Calculated properties

Q: What does DFT-PBEsol give for LiNi2Cu9 (P-3m1)?
A: The volume per atom is 11 Å3/atom.

Q: What does DFT-PBEsol give for FePb (P6/mmm)?
A: The volume per atom is 19 Å3/atom.

Q: What does DFT-PBEsol give for α″-Fe8N?
A: The volume per atom is 11 Å3/atom.

Task: estimate the DFT-r2SCAN result for Y3BiTe2 (C2/m).
Answer: volume per atom 30 Å3/atom